First-principles data

| Crystal | Space group | Theory | Remark | Result |
|---|---|---|---|---|
| Li₄Ta₃NbO₁₂ | R3, No. 146 | HSE06 | without LO-TO splitting | top optical phonon 929 cm-1 |
| Cs₂TeS₂ | Cmc2₁, No. 36 | r²SCAN+rVV10 | - | net moment 0.00 μB/atom |